## Ru(cyclo[CCHCHCHCH])Cp adsorbed on Al/Ru-terminated RuAl(110)
rev-vdW-DF2 results
remark: an adsorbate's ring lies on the surface, and has nearly left its metal
net adsorbate charge (Bader partitioning of the electron density): -0.83 e
work-function difference between the surface with and without the adsorbate, one adsorbate per 1.77 nm²: -0.60 eV
highest adsorbate normal-mode frequency (harmonic approximation): 3157 cm^-1

## shorted metal-ferroelectric-metal structure of Pca2_1 Hf0.5Zr0.5O2(001) with Ti-terminated TiN(111) as top and bottom electrodes, 8 cation planes thick, ordered alloy, rock-salt TiN strained to fit the film, abrupt single-domain model, polarization counted from cubic fluorite, polarized from bottom to top, with one added H atom between cation planes 3 and 4 from the bottom, one per 79 Å², neutral cell
r2SCAN+rVV10 results
remark: not checked against measurements; the film became distorted at an interface
distance from the added H to the nearest O after relaxation: 0.97 Å
distance from the added H to the nearest Hf after relaxation: 2.41 Å

## gaseous AuBr2, name: gold dibromide
r2SCAN-D4//ωB97X-D3(BJ) results
remark: not checked against measurements; this method's vertical and adiabatic electronic energies are in an impossible order, so at least one is poor
vertical IP: 9.72 eV

## alpha-quartz SiO2 in P3221, Mg–C complex (Mg_Si–C_Si), lowest formation energy configuration for each q
DD-r2SCAN results
remark: not checked against measurements
relaxation volume of the defect with charge -1, electron chemical potential at the VBM: 13.6 Å^3
relaxation volume (charge state -1, electron reservoir at the CBM): -7.1 Å^3

## dissociation step IrCl(CO)3(ad) → IrCl(CO)2(ad) + CO(ad) on Ir(111) precovered with 5.8 × 10¹⁴ CO/cm², 1.03 nm² surface supercell
rev-vdW-DF2 results
remark: the layer rearranges into a higher form than its reference, and a lower one may exist
r(Ir···C) of the scissile bond in the transition structure: 2.66 Å
transition-state imaginary-mode wavenumber with immobile slab atoms, sign dropped: 101 cm^-1
Bader charge on the adsorbate in the transition state (net): -0.40 e
ZPE difference between transition state and initial state: -0.01 eV

## gas-phase dissociative electron attachment e⁻ + Si(OMe)3(dmp) → Si(OMe)3 + dmp⁻, dmp: 3-dimethylaminopropyl
B2GP-PLYP-D3(BJ)//ωB97X-D3(BJ) results
remark: not checked against measurements
thermodynamic threshold energy at 0 K: 4.02 eV

## ZrSi2 in Cmcm, K atom occupying a Si lattice site (K_Si), most stable of the symmetry-inequivalent sites
DFT-r2SCAN results
remark: not checked against measurements
K impurity formation energy, referenced to bulk K and bulk Si: 4.08 eV

## SiH2Cl2* dissociation into SiHCl2* and H* on Si-terminated NiSi2(111) with 8.7 preadsorbed Cl atoms per nm², 1.15 nm² surface supercell
harmonic transition-state theory on r2SCAN+rVV10//rev-vdW-DF2 results
remark: the same calculation in rev-vdW-DF2 missed its lab check on clean surfaces' barriers; the surface itself rearranges
log10 of the forward rate constant in s⁻¹ at 200 °C: -8.9
log10 of the forward rate constant in s⁻¹ at 300 °C: -5.3
log10 of the forward rate constant in s⁻¹ at 400 °C: -2.7
log10 of the reactive sticking coefficient at 300 °C, neglecting site blocking by the layer: -19.1

## Pd substituting for one Ir atom at a depth of 2.3 Å in Al/Ir-terminated IrAl(110)
BEEF-vdW on rescaled rev-vdW-DF2 geometries results
remark: the same calculation in rev-vdW-DF2 missed its lab check on pure metals
substitution energy of Pd for Ir relative to bulk Pd and bulk Ir: 0.13 eV
impurity segregation energy, E(this site) − E(same site type 4.4 Å deep): -0.35 eV

## pristine platinum (111) substrate, Cl atom (in AlCl2; bonded to Al) of the adsorbed product of the step AlCl3 → AlCl2* + Cl*, surface coverage 0.94 nm⁻²
r2SCAN ΔSCF on r2SCAN+rVV10 geometries results
remark: its lab check passed, but had no case like this; the program warned about the relaxation's electronic state; the product may have lower forms
E_B(Cl 2p3/2) (E_F = 0, calibrated to one experimental line): 198.18 eV

## surface reaction Ti(CH3)Cl3_ads + Al_ads → Ti(CH3)Cl2_ads + AlCl_ads on Al-terminated Al3Ti(110)
optB88-vdW//rev-vdW-DF2 results
remark: the same calculation in rev-vdW-DF2 missed its lab check
ΔE‡ from the separately adsorbed reactants: 0.73 eV

## β-Ga2O3 in C2/m, vacancy of O next to a vacancy of O, charge +1, spin 1/2, on the O site with 3 Ga at a mean 1.91 Å and the O site with 3 Ga at a mean 1.87 Å, about C1 symmetry, nucleus: Ga with 3 O at 1.87 to 1.91 Å and 1 Ga at 2.56 Å, 2.56 Å from the atom with the most spin
r2SCAN on HSE06 geometries results
remark: this charge is never the stable one; the isotropic part lacks core polarization; in a test radical the isotropic part was over 25% off the all-electron value
gallium-69 contact hyperfine constant: 937 MHz
anisotropic part (A∥ − a_iso)/2 of the ⁶⁹Ga hyperfine interaction: 29.0 MHz

## heterobilayer with ZrS2 on top of polar CuBiP2S6, ZrS2 on the polar layer's Cu-free face, √3×√3 on 1×1 cells twisted by 30°, polar layer strained to fit with its dipole pointing away from the interface
HSE06-D3(BJ) on r2SCAN+rVV10 geometries results
remark: not checked against measurements
electrostatic potential jump across the slab, top minus bottom vacuum: -0.311 V

## V_O+H complex in a-InSnO with In:Sn = 1:1, 5 sampled electron trap sites, E_F at the CBM
DFT-r2SCAN results
remark: a learned potential made the glass; not checked against measurements
site fraction with stable q = +1: 100 %

## ordered Hf0.5Zr0.5O2 in P21, Ag interstitial defect (Ag_i), ordered alloy
r2SCAN with HSE06 band edges results
remark: a lower state may be missing; the carriers may be the host's own; the guest may have taken a host atom's site
ZPL position for hole capture by a center of charge -1: 3.89 eV
relaxation energy E_rel (hole capture, initial charge -1): 1.28 eV
emission FWHM at 300 K for hole capture in charge state -1: 0.67 eV

## the reaction Ni(C2H5)Cl* + H* → NiCl* + C2H6* on Al-terminated NiAl(100)
rev-vdW-DF2 results
remark: this method missed its lab check
ΔE‡ from the separately adsorbed reactants: 1.01 eV

## one Fe atom adsorbed on the (111) face of TiN terminated by NH in place of every atom of the next N plane
transition-state theory on rev-vdW-DF2 results
remark: the same calculation in r2SCAN+rVV10 missed its lab check on barriers; an idealized termination; the prefactor is assumed, and may be tenfold off
per-path rate constant for hopping in the lowest-barrier direction at 25 °C: 1.8e-08 s⁻¹
per-path rate constant for hopping in the lowest-barrier direction at 100 °C: 0.00030 s⁻¹
per-path rate constant for hopping in the lowest-barrier direction at 250 °C: 22 s⁻¹
per-path rate constant for hopping in the lowest-barrier direction at 400 °C: 11000 s⁻¹

## reaction Cu(C2H4)* → Cu* + C2H4* on Al/Cu-terminated η2-CuAl(001) (axes b < c < a)
harmonic transition-state theory on optB88-vdW//rev-vdW-DF2 results
remark: the same calculation in rev-vdW-DF2 missed its lab check on barriers
log10 of the forward rate constant in s⁻¹ at 200 °C: 7.5
log10 of the forward rate constant in s⁻¹ at 300 °C: 8.3
log10 of the forward rate constant in s⁻¹ at 400 °C: 8.9
300 °C reverse rate constant per site at unit coverages, log10(k/s⁻¹): 5.8

## HfO2 in Pca21, Si–Sc complex (Si_Hf–Sc_Hf), spin-1/2 center with charge -2 and roughly C1 symmetry
PBEsol on HSE06 geometries results
remark: the electron may be partly the host's own
sum of Hf atomic spin populations: 0.07 electrons
sum of O atomic spin populations: 0.36 electrons
sum of Sc atomic spin populations: 0.01 electrons
sum of Si atomic spin populations: 0.56 electrons

## 2H-AlN, Al antisite on the N site (Al_N), total magnetization (μB): 1 for q = +3, 0 for q = +2, metastable minimum for q = +2
DD-r2SCAN results
remark: one charge is never the lowest (negative U)
offset ΔQ of the potential energy curve minima for charge states +3 and +2: 1.76 amu^½ Å
peak atomic displacement for the +3/+2 charge-state pair: 0.17 Å

## the gas-phase ion-pair formation e⁻ + Se(NH2)(NHtBu) → Se(NH2)⁻ + NHtBu⁺ (rearranged) + e⁻
B2GP-PLYP-D3(BJ)//ωB97X-D3(BJ) results
remark: not checked against measurements
thermodynamic threshold energy at 0 K: 5.78 eV

## gas-phase dissociative ionization e⁻ + TiH(iPr)3 → TiH(iPr)2⁺ + iPr + 2 e⁻
ωB97M-V//ωB97X-D3(BJ) results
remark: not checked against measurements
thermodynamic threshold energy at 0 K: 7.95 eV

## Si(100)(2×1) with 0.5 ML NH2 and 0.5 ML H paired on each dimer, with NH2 confined to one side of the row, Zr atom (bonded to 4 N, and to N of the surface) of intact adsorbed Zr(NMe2)4, surface coverage 0.85 nm⁻²
r2SCAN on r2SCAN+rVV10 geometries results
ground-state q_Bader(Zr): 2.36 e
net Bader charge of the core-ionized zirconium atom, core-hole charge included: 2.26 e
change in adsorbate Bader electron population from the ground state to the core-hole state (overestimates electron transfer): 0.13

## amorphous SnO2 network, one N2 molecule, one amorphous cell, at the diffusion path's bottleneck, nearest atom 1.64 Å from its center in the gas-free matrix, minimum penetrant–matrix distance N–O 2.26 Å
PBE0-D3(BJ) on r2SCAN+rVV10 geometries results
remark: not checked against measurements; a learned potential made the glass; for the intact gas, which may also react with the glass; what the saddle joins is unconfirmed; the top is approximate, as no saddle converged
E_a for permeation (highest transition state on the easiest route through the glass vs. the free gas): 3.73 eV
overall diffusion barrier along the optimal minimum-energy path (MEP) through the glass, referenced to the lowest-energy site: 2.67 eV